crystal  space group  system  functional  result
Mg2V4B9  Cmcm, No. 63  -  r²SCAN  net magnetization 0.00 μB per atom
NaBeN  Cmce, No. 64  -  r²SCAN  average volume per atom 10.8 Å^3/atom
LiZn2AlS4  Pc, No. 7  (010) slab  r²SCAN  ionization energy 6.33 eV
BaBe2N2  I4/mcm, No. 140  neutral N vacancy  r²SCAN  total magnetic moment change ΔM upon vacancy formation 0.00 μB
KAgGaAlO4  Pc, No. 7  -  r²SCAN  average volume per atom 13.9 Å^3/atom
Pd16Se7  I-43m  -  HSE06  volumetric mass density 9.53 g/cm3; formation energy ΔEcp relative to the most competing phases 26 meV atom⁻¹
Na2Sr2CaSnO6  Fddd, No. 70  -  HSE06  calculated lowest direct bandgap 4.31 eV; calculated E_gap with SO coupling 4.31 eV
Ta4BC3  Cmcm, No. 63  -  r²SCAN  average volume per atom 11.2 Å^3/atom
LiTl4F5  I4/m, No. 87  -  r²SCAN  incompressibility 24 GPa
Mg5Zn3O8  P4/mmm  -  r²SCAN  mean linear thermal expansion coefficient at room temperature within the full quasi-harmonic approximation (r2SCAN) 11.9 ppm/°C; fraction of the positive contribution to thermal expansion canceled by modes with negative Grüneisen parameters at room temperature (r2SCAN) 0.00 %
K2LiAlAs2  P-4m2, No. 115  -  r2SCAN+rVV10  average volume per atom 23.7 Å^3/atom
stannite Cu2CdSiTe4  -  -  r²SCAN  E_form -0.23 eV/atom
HfGeSb6Te12  P3m1, No. 156  -  r2SCAN+rVV10  average volume per atom 33.1 Å^3/atom
BaSrY26Zn5S23  P4/mmm, No. 123  -  r²SCAN  γ (most stable face and termination) 0.40 J/m^2
Bi3Ga4S4  P312, No. 149  -  HSE06  calculated lowest direct bandgap 0.23 eV; calculated E_gap with SO coupling 0.00 eV
Cs2CaCl4  Pnma, No. 62  -  r²SCAN  volumetric mass density 2.70 g/cm3; formation energy ΔEcp relative to the most competing phases 124 meV atom⁻¹; E_coh 3.62 eV/atom